{"formula": "isolated W adatom on Mo(110) with 25% Pd in the top layer", "xc": "RPBE", "remark": "not checked against measurements; the added element's arrangement is assumed", "hopping barrier along the easiest diffusion direction [eV]": 1.346, "activation barrier for atomic exchange between the adatom and the surface layer [eV]": 0.838}
{"formula": "Nb(CH3) adsorbed on Si-terminated NbSi2(10-12) precovered with 9.8 Si per nm²", "case": "1.53 nm² cell", "xc": "r2SCAN+rVV10//rev-vdW-DF2", "remark": "the same calculation in rev-vdW-DF2 missed its lab check on clean surfaces", "formation energy relative to Nb(s), CH4(g) and H2(g) [eV]": -0.66, "change in adsorption energy relative to the clean surface (positive = weaker binding) [eV]": -0.79}
{"formula": "anatase TiO2 (101) surface without adsorbates", "case": "etch step *OH + *OH → *O + H2O(g) (H2O forming from OH and a neighbouring OH; once the site has reacted with 2 HBr), 1.16 nm² cell", "xc": "HSE06-D3(BJ)//r2SCAN+rVV10", "theoretical thin-slab band gap including surface states at the transition state [eV]": 2.82, "theoretical thin-slab band gap including surface states after the reaction step and removal of any gaseous product [eV]": 2.72, "top of the slab's occupied states relative to vacuum at the end of the step, with any evolved gas removed [eV]": -7.78, "position of the slab's lowest empty electronic level after the step and loss of any gaseous product (vacuum level set to zero) [eV]": -5.06}
{"formula": "N dangling bond (backed by two Si) near the interface of SiO2 on Si3N4 (model 2)", "case": "2.9 Å into the amorphous Si3N4 from interface 2", "xc": "r²SCAN", "remark": "one site in one model; shallow levels aren't counted", "most stable defect charge state with the Fermi energy at the amorphous Si3N4 valence-band edge [e]": 0.00, "defect charge state with the Fermi level at the conduction band edge of amorphous Si3N4 [e]": -1}
{"formula": "amorphous In-Ga-Zn oxide (In:Ga:Zn = 1:1:4)", "case": "O atom (neighbours Ga at 1.91 Å (which has 4 O), Ga at 1.98 Å (4 O), Zn at 2.03 Å (4 O), In at 2.29 Å (5 O); 3.05 Å from the defect) at an O vacancy (charge +2; the missing O was bonded to 2 In and 2 Zn; nearest metals Zn at 2.2 Å, Zn at 2.2 Å, Ga at 2.7 Å, In at 2.8 Å and In at 2.9 Å)", "xc": "LAK with a full core hole on r2SCAN geometries", "remark": "such values missed their lab check; a learned potential made the glass", "O K-edge absorption onset shift relative to the same atom without the defect [eV]": 0.59, "centre-of-gravity shift of the O K-edge absorption spectrum with respect to the same atom in the defect-free cell [eV]": 0.19}
{"formula": "Al3Sc", "sg": "Pm-3m", "case": "free-standing 2.15 nm diameter [111] nanowire, 151 atoms per repeat, as Al113Sc38", "xc": "PBEsol on rescaled r2SCAN geometries", "remark": "this method missed its lab check on elements' work functions", "WF [eV]": 3.80}
{"formula": "bare amorphous Al2O3", "case": "surface O atom (bonded to 2 Al, and to Al of the adsorbate; 0.3 Å below the adsorbate-free surface's top heavy atom) beside intact adsorbed AlCl3, coverage 0.90 per nm²", "xc": "r2SCAN ΔSCF on r2SCAN+rVV10 geometries", "remark": "its lab check passed, but had no case like this; one small patch, and a learned potential made the glass; partly dissociated, with a bond stretched by over 18%; a bond of the surface opens", "O 1s binding energy (referenced to the vacuum level of the adsorbate-free surface, calibrated to one measured line) [eV]": 537.43, "O 1s BE shift from the substrate signal [eV]": 0.56, "initial-state part of BE(O 1s) − BE(substrate O 1s) [eV]": 0.58, "screening component of the substrate-referenced oxygen 1s binding-energy shift [eV]": -0.02}
{"formula": "shorted MFM stack of ZrN(110)/o-Hf0.5Zr0.5O2(001) (Pca21)/ZrN(110)", "case": "8 cation planes thick, ordered alloy, rock-salt ZrN strained to fit the film, abrupt single-domain model, polarization counted from cubic fluorite", "xc": "PBEsol with a finer k-mesh on r2SCAN+rVV10 geometries", "remark": "the same calculation in r2SCAN+rVV10 missed its lab check; the electrode is strained by up to 6.4%; an electrode reconstructed; includes any change in the interface's bonding", "ΔΦ_B for electrons (P away from electrode − P toward electrode) [eV]": 0.29}
{"formula": "GaSb", "sg": "#216", "case": "under a constant hydrostatic pressure of 4 GPa, in shear on (111) along [11-2], other stresses relaxed, stress and strain counted from the hydrostatic state", "xc": "r²SCAN", "remark": "not checked against measurements", "ideal shear strength (ISS) taken as the first peak in true stress [GPa]": 3.67, "engineering shear strain at peak shear stress [%]": 26.3}
{"formula": "SiH3CH3 adsorbed on a CoSi(100) surface terminated by cobalt and silicon and already carrying 1.9 cyclopentadienyl ligands per square nanometer", "case": "1.56 nm² cell", "xc": "r2SCAN+rVV10//rev-vdW-DF2", "remark": "the same calculation in rev-vdW-DF2 missed its lab check on clean surfaces; it may split as it lands; the slab's lower magnetic state isn't used", "E_ad (negative = bound) [eV]": -1.42}
{"formula": "cubic Y2O3", "sg": "Ia-3", "case": "Sb on Y's site, charge -3, spin 1/2, on the Y site with 6 O at a mean 2.28 Å, about C2 symmetry, nucleus: O with 1 Sb at 2.15 Å and 3 Y at 2.15 to 2.18 Å, 2.15 Å from the atom with the most spin, mean of 2 alike", "xc": "r2SCAN on HSE06 geometries", "remark": "this charge is never the stable one; in a test radical the isotropic part was over 25% off the all-electron value", "¹⁷O isotropic hyperfine coupling constant [MHz]": -29.1, "anisotropic ¹⁷O hyperfine coupling constant b (A∥ = a + 2b) [MHz]": -13.8}
{"formula": "Ta2N", "sg": "#162", "case": "migration of the Br interstitial", "xc": "r²SCAN", "remark": "not checked against measurements; the lowest interstitial has a host atom off its site, which may take a high barrier to reach; in the undisturbed crystal it would dissolve less, bind to vacancies more strongly and perhaps move faster; the small cell strains the interstitial, raising its energy; the small cell strains the saddle, raising its energy; reaching this path from the most stable site may cost more", "activation energy for migration in the (001) plane neglecting zero-point energy [eV]": 0.65, "migration energy E_m within the (001) plane including zero-point energy [eV]": 0.64}
{"formula": "wurtzite AlN", "sg": "P63mc", "case": "C on N's site next to a vacancy of Al, net spin 0 μB at charge +2 and 1 μB at charge +1", "xc": "HSE", "remark": "it has rearranged away from the named sites; the same atoms are lower as another defect; one charge is never the lowest (negative U); an unsure charge correction; such energies were too low in their lab check", "vertical photoluminescence energy for electron capture at charge +2 [eV]": 1.68, "vertical electron photoionization energy of the defect in charge state +1 [eV]": 3.98, "vertical luminescence energy for valence-band hole capture, initial defect charge +1 [eV]": 1.61, "vertical optical ionization energy, hole to the valence band, initial charge state +2 [eV]": 3.91}
{"formula": "the gas-phase ligand exchange GaH(CH3)2 + AlH3 → GaH2(CH3) + AlH2(CH3)", "xc": "r2SCAN-D4//ωB97X-D3(BJ)", "remark": "not checked against measurements", "H(products) − H(reactants) at 298 K [kJ/mol]": -13.8}
{"formula": "α-cristobalite SiO2(101) surface with 4.9 single silanol groups per nm²", "case": "C atom (in C4H12NO3Si; bonded to 3 H and C; C-C 1.52 Å) of the adsorbed product of the step O-SiH2(NEt2)* + O3 → O-SiH2(NEtCHMe-OOOH)* (earlier: SiH2(NEt2)2 binds at O-H and loses NEt2 as HNEt2), coverage 0.61 per nm²", "xc": "HSE06 ΔSCF on r2SCAN+rVV10 geometries", "remark": "its lab check passed, but had no case like this; the product may have lower forms", "C 1s binding energy (referenced to the vacuum level of the adsorbate-free surface, calibrated to one measured line) [eV]": 290.09}
{"formula": "HfC", "sg": "#225", "case": "Pt_i", "xc": "optB86b-vdW on r2SCAN geometries", "remark": "not checked against measurements; it pushes an atom of C off its site", "solution energy of Pt relative to bulk Pt [eV]": 6.98}
{"formula": "reaction Al(N(CH3)2)2* + ZrCpCl3* → Al(N(CH3)2)2Cl* + ZrCpCl2* on Al-terminated D023-ZrAl3(110)", "xc": "optB88-vdW//rev-vdW-DF2", "remark": "the same calculation in rev-vdW-DF2 missed its lab check", "reaction barrier referenced to the separately adsorbed reactants [eV]": 0.31}
{"formula": "the gas-phase addition RuOF4 + HBr → Ru(OH)BrF4", "xc": "r2SCAN-D4//ωB97X-D3(BJ)", "remark": "not checked against measurements; spin-contaminated; part of the path wasn't followed, so the barrier may be higher; a far lower saddle may exist", "Δ‡H at 298 K (triplet PES, referenced to separated reactants) [kJ/mol]": 69.5}
{"formula": "clean β-Si3N4(0001) surface", "case": "surface Si atom (bonded to 3 N, and to O of the adsorbate; 0.3 Å below the adsorbate-free surface's top heavy atom; Si-N 1.69 to 1.72 Å, Si-adsorbate O 1.74 Å) beside reacted dicobalt hexacarbonyl tert-butylacetylene (split into C12H9Co2O6 (on N and Si) and H (on N)), coverage 0.67 per nm²", "xc": "r2SCAN on r2SCAN+rVV10 geometries", "remark": "the surface is metastable, as it has a lower form; other products may be lower", "Q_Bader of Si (ground state) [e]": 3.09, "Q_Bader of Si (final state, incl. core-hole charge) [e]": 3.06}
{"formula": "hexagonal GaN", "case": "nearest-neighbor Be_Ga–Mn_Ga pair, charge +1, spin 1, about Cs symmetry, nucleus: N with 1 Mn at 1.83 Å and 3 Ga at 2.02 to 2.04 Å, 1.83 Å from the atom with the most spin, mean of 2 alike", "xc": "HSE", "l = 1 component of the spin population in the atom's PAW sphere [electrons]": -0.059}
{"formula": "excess Sn atom in non-crystalline Ru50Zr50", "case": "relaxed from the largest voids, mean over sites", "xc": "PBEsol on r2SCAN geometries", "remark": "not checked against measurements; a learned potential made the glass; other atoms move most in some hops", "transition-state solution energy for the easiest hop, relative to bulk tin [eV]": 0.96}
{"formula": "Ni2Al3", "sg": "P-3m1", "case": "Nb on Al's site, the lowest of the inequivalent sites", "xc": "r²SCAN", "Nb Bader charge [e]": 1.07, "μ(Nb) [Bohr magnetons]": 0, "trace of the relaxation volume tensor [Å^3]": 5.9, "d_min(Nb-Ni) [Å]": 2.44, "d_min(Nb-Al) [Å]": 2.81}
{"formula": "amorphous In-Ga-Zn oxide (In:Ga:Zn = 2:3:1)", "case": "O atom (neighbours In at 2.17 Å (which has 5 O), In at 2.21 Å (6 O), In at 2.21 Å (5 O), In at 2.23 Å (6 O)), defect-free, quenched sample 7, 1 eV broadening, energy scale calibrated to ZnO's measured peak", "xc": "LAK with a full core hole on r2SCAN geometries", "remark": "such values missed their lab check; a learned potential made the glass", "onset energy of the oxygen K-edge NEXAFS spectrum at the 0.25 Mb level [eV]": 531.40, "O K-edge absorption centroid position in the 528–548 eV window [eV]": 538.57, "O K-edge NEXAFS peak position (1st of 3) [eV]": 532.5, "O K-edge photoabsorption peak location (no. 2 of 3) [eV]": 535.4, "photon energy at the 3rd of 3 O K-edge absorption maxima [eV]": 540.1}
{"formula": "4H-SiC", "sg": "P63mc", "case": "As on Si's site next to Cl on C's site, 4H polytype, charge -1, spin 1/2, on the hexagonal site of C and the hexagonal site of Si, about C1 symmetry, nucleus: Si with 3 C at 1.83 to 1.84 Å and 1 Cl at 2.40 Å, with the most spin", "xc": "PBEsol on HSE06 geometries", "spin density integrated over the atom's Voronoi cell [electrons]": 0.215}
{"formula": "amorphous Ga-Zn oxide (Ga:Zn = 1:2)", "case": "O atom (bonded to 2 Ga and 1 Zn at 1.86 to 1.96 Å) (the higher in coupling of 2 such), defect-free, quenched sample 5", "xc": "r²SCAN", "remark": "such values missed their lab check; a learned potential made the glass; the sign means little, as η is near 1", "¹⁷O quadrupolar coupling constant C_Q [MHz]": 5.29, "EFG asymmetry parameter η": 0.92}
{"formula": "beta-Ga2O3", "case": "nearest-neighbor S_O–Zn_Ga pair, charge +3, at a 6-fold site of Ga and a 4-fold site of O, C1 but nearly Cs symmetry, local vibrational mode: the 2nd highest of 2, an asymmetric O-S-O stretch", "xc": "PBEsol at r2SCAN's lattice", "remark": "its lab check passed, but had no case like this", "harmonic vibrational wavenumber [cm-1]": 874}
{"formula": "cubic Sc2O3", "sg": "#206", "case": "nearest-neighbor F_O–N_O pair, in its lowest form at each charge", "xc": "r²SCAN", "remark": "the supercell may bias an open shell's anisotropy; not checked against measurements", "(dE_f/dε_∥)_min over orientations, (001) biaxial strain, tension positive, q = -1, E_F = E_VBM [meV/%]": -92, "(dE_f/dε_∥)_max over orientations, (001) biaxial strain, tension positive, q = -1, E_F = E_VBM [meV/%]": -72, "strain derivative of the defect formation energy for uniaxial stress along [110] (tensile strain positive), charge state -1, E_F at the VBM, minimum over defect orientations [meV/%]": -46, "formation energy change per unit tensile strain under [110] uniaxial stress, highest value over orientations, q = -1, E_F at the valence band maximum [meV/%]": -9}
{"formula": "thermal ALD of NiAl on Al/Ni-terminated NiAl(110) from Ni(dmap)2, then Al(CH3)2Cl, then H2", "case": "doses: 10 Pa for 2 s then 100 Pa for 10 s then 100 Pa for 10 s, with 5 s purges, dmap: 1-dimethylamino-2-propoxide", "xc": "a mean-field microkinetic model on RPBE//rev-vdW-DF2 (worse than guessing on published processes)", "remark": "this model missed its lab check; growth from the precursor alone may be false; the model has no sink for the precursor's carbon, so any that stays limits growth; no growth of NiAl, with solid C favoured; that may be false, as this functional puts deposition too far uphill", "net Al GPC at 200 °C [atoms/nm²]": 0.0064, "net Ni GPC at 200 °C [atoms/nm²]": 0.00, "net Al GPC at 300 °C [atoms/nm²]": 0.00, "net Ni GPC at 300 °C [atoms/nm²]": 0.00}
{"formula": "O vacancy with added NH near the interface of nitrided SiO2 on the polar faces of 4H-SiC", "case": "0.9 Å into the amorphous SiO2 from interface 1, the Si face, (0001), of 4H-SiC against nitrided SiO2", "xc": "HISS", "remark": "one site in one model; a metastable level in HSE06; the passivant doesn't stay bonded at the defect; the same calculation in HSE06 missed its lab check", "E(-1/-2) − E_V in terms of the 4H-SiC valence band edge [eV]": 3.05}
{"formula": "H-passivated Ge(100)-2×1 surface made up of H–Ge–Ge–H dimers", "case": "band of the Ge-N stretch of N bonded to two C and Ge (mixed with the motion of the slab's own bonds; the lower in wavenumber of 2 such; one mode per cell) at the reacting site after the step Ge-H* + Hf(NEtMe)4 → Ge-NEtMe* + HfH(NEtMe)3, 1.3 nm² cell", "xc": "GGA-PBEsol", "remark": "the product may have lower forms", "ω_harm [cm-1]": 326}
{"formula": "gas-phase abstraction ScCp2Cl + SiH3 → ScCp2 + SiH3Cl", "xc": "ωB97M-V//ωB97X-D3(BJ)", "remark": "this method missed its lab check on transition metals' reaction enthalpies", "H(products) − H(reactants) at 298 K [kJ/mol]": 18.8, "Gibbs free energy of the products relative to the reactants at 100 °C and 1 bar [kJ/mol]": 17.8, "Gibbs free energy of the products relative to the reactants at 200 °C and 1 bar [kJ/mol]": 18.2, "Gibbs free energy of the products relative to the reactants at 300 °C and 1 bar [kJ/mol]": 18.7, "Gibbs free energy of the products relative to the reactants at 400 °C and 1 bar [kJ/mol]": 19.3}
{"formula": "Ru(0001), with a quarter layer of O in hcp hollows (2×2)", "case": "band of the in-plane vibration of H bonded to three Ru (the lower in wavenumber of 2 such; one mode per cell) at the reacting site after the step RuCp2 → C10H9Ru* + H* (RuCp2 dissociates at a C-H bond of a ring), 1.0 nm² cell", "xc": "r2SCAN+rVV10", "remark": "not checked against measurements; the product may have lower forms", "IR intensity per cell with the field normal to the surface [km/mol]": 0.1}